At the ωB97X-D3(BJ) level, an intermediate of the gas-phase oxidative addition Ru(cod)(CO)2 + HCl → RuH(cod)Cl(CO)2 (singlet, with both the old and the new bonds; cod: 1,5-cyclooctadiene) shows a Cl–H distance (bond broken in the reaction) of 1.36 Å, a Cl-H MBO (bond broken on reaction) of 0.73, a Ru–Cl distance (bond formed in the reaction) of 2.73 Å, a Mayer bond order for the ruthenium–chlorine bond established in the course of the reaction of 0.33, a Ru–H distance (bond formed in the reaction) of 1.97 Å and a Mayer bond order for the ruthenium–hydrogen bond established in the course of the reaction of 0.16.